Crystal & Symmetry & System & Method & Result \\
\hline
ordered BeZnS$_{0.5}$Te$_{1.5}$ & Pmm2 & - & PET-MAD-S 1.6 (machine-learned potential) & shear modulus (VRH average) 34.43 GPa; Hill Young's modulus E$_H$ 86.03 GPa; Hill-averaged Poisson ratio 0.249; polycrystalline longitudinal sound velocity 4.520 km/s; polycrystalline shear wave velocity 2.612 km/s; Θ$_D$ (elastic) 302.8 K \\
LuSbI$_6$ & C2 & +2% biaxial strain in the (001) plane & optB88-vdW & cell volume per atom 44.1 Å3/atom \\